Formula	Case	Theory	Remark	Result
Si0.5Ge0.5(100)-(2×1):H, one H per dimer atom, with an added O areal density of 19.6 nm⁻²	recoil ejection of SiO from the surface, kick along the outward normal to the group SiO as a whole with ligands that it shared with its neighbours, which has 2 Si-O, 1 Si-Ge and 1 O-Si bonds to the surface and whose Si lies 4.75 Å below the highest atom, 1.22 nm² cell at 0 K, one trajectory after a recoil of 16.37 eV	r²SCAN molecular dynamics	may be off, as the trajectory didn't conserve energy well	kinetic energy of the SiO along the normal (at 6.51 fs) 13.38 eV; kinetic energy of the SiO along the normal (at 13.8 fs) 8.67 eV; kinetic energy of the SiO along the normal (at 22.59 fs) 5.01 eV; kinetic energy of the SiO along the normal (at 36.09 fs) 2.43 eV; kinetic energy of the SiO along the normal (at 54.09 fs) 1.10 eV; kinetic energy of the SiO along the normal (at 87.09 fs) 0.39 eV
chlorinated m-HfO2(-111) with 2.3 on-top Cl and 6.9 bridge-site Cl per nm²	one impact of a neutral 15 eV Ar atom, incident along the normal, aimed at a point 0.1 Å from the highest Hf atom, on a line that passes 0.10 Å from Hf at the top and 1.27 Å from O 1.5 Å below the top, slab at 0 K	PBEsol molecular dynamics	not checked against measurements; one trajectory, not a mean	number of the slab's bonds left broken 0.00